First-principles data

We ran r2SCAN on the Fe3Ge4Sb3 (111) surface (#229) and found that its specific surface energy is 0.67 J/m².
We ran r2SCAN+rVV10 on TiSnCl6 (R3) and found that its ΔH_f is -1.60 eV per atom.
When Mg2Zn3O8H8Br4Cl2 (#2) is calculated with HSE06, the calculated bandgap is 2.83 eV.
We ran Boltzmann transport at a constant relaxation time (r2SCAN's bands fitted to HSE06's, with spin-orbit coupling) on tungsten disilicide (#21) (temperature: 600, bands: hse06) and found that its thermopower of the undoped material at 600 K is -60 μV K⁻¹.